Task: estimate the GGA-PBE result for orthorhombic Al1 Ga2 P4 Sc1 (space group I2_12_12_1, no. 24) (remark: doubtful: it includes the strain energy of another functional's geometry).
Answer: energy of mixing ΔE_mix (reference states: GaAlP2 and GaScP2, both in space group P-4m2) 25.79 meV/atom